With PBE, we obtain for MnS<sub>4</sub>Y<sub>2</sub> in Cmc2<sub>1</sub>, No. 36 a formation energy of -1.6 eV per atom.
Calculations on Cl<sub>2</sub>CrCsI in Cmcm, No. 63 with r2SCAN+rVV10 yield a formation energy of -1.6 eV per atom.
Calculations on BOF (boron fluoride oxide) in Pca2<sub>1</sub>, No. 29 with r2SCAN yield a formation energy of -2.8 eV per atom. In experiments on B3O3F3 (phase not stated), the formation enthalpy is -2454 kJ/mol (298.15 K, solution calorimetry).
With r2SCAN, we obtain for CuPYb in I4<sub>1</sub>md, No. 109 a formation energy of -1.0 eV per atom.